Simulation summary

Nb2Co (space group I4/mcm) by r²SCAN => calculated energy gap 0.00 eV
Zn3Ta2O8(001) surface (space group C2/c, monoclinic), slab: large by the study of adsorption in HSE06 (starting from r2SCAN's structures) => ΔE_ads(OH) at the HSE06 level 1.84 eV
In4AsP3 (space group Amm2) by derived from HSE06, and from the study of doping limits (r2SCAN+rVV10, against HSE06's band edges) => Fermi energy range ΔE_F between the two doping limits 2.53 eV
Tb2Hf2O7 (space group Fd-3m) by r²SCAN => crystal density 9.10 g/cc, formation energy with respect to competing phases 20 meV atom⁻¹
La36CrMo5O72 (space group P-1, triclinic) by HSE06 => calculated E_gap with SO coupling 2.19 eV
Mg7Sn(CO3)8 (space group R-3), no spin by r2SCAN+U => atomic volume 9.8 A^3/atom
Th5CSb3 (space group P63/mcm) by r²SCAN => K_0 94 GPa
InGaSnO5 (space group P2/m, monoclinic) by r2SCAN+rVV10 => formation energy from the elements -1.98 eV/atom
FeRh5Al6 (space group Immm) by r²SCAN => max. atomic moment 0.51 μ_B, magnetisation μ_0M 0.00 T, unsigned degree of spin polarisation at E_F 0.00 %, min(E_non-FM) − E_FM -8 meV per magnetic atom
RhGe32Si31 (space group P-43m) by r²SCAN => formation energy from the elements 0.03 eV/atom
Ca7Mg(O2)8(100) surface (space group P1, triclinic) by PBEsol => surface energy σ 0.49 J/m²
Sr2Ga3Al (space group P-6m2) by r²SCAN => modulus of rigidity 35 GPa, E 84 GPa
K2Ca2(CO3)3(01-12) surface (space group R3, rhombohedral) by r2SCAN+rVV10 => surface energy σ 0.72 J/m²
Bi2(SeO3)2(SeO4) (space group C2/c), As on O's site by the study of a defect (r2SCAN, against HSE06's band edges) => defect formation energy at mid-gap under the most favorable growth conditions 5.17 eV
GdH2Cl (space group R-3m, rhombohedral) by r2SCAN+rVV10 => calculated minimum vertical gap of the isolated monolayer minus its band gap 0.27 eV, ionisation energy of a free-standing layer 5.80 eV, work function difference ΔΦ between the two faces of a free-standing layer 0.00 eV, calculated bulk-to-monolayer band-gap widening 0.02 eV, total magnetic moment per area of an isolated single layer 0 μB per nm²
Ti3SnO8 (space group P2, monoclinic) by HSE06 => calculated minimum direct band gap 4.17 eV, calculated E_gap with SO coupling 4.01 eV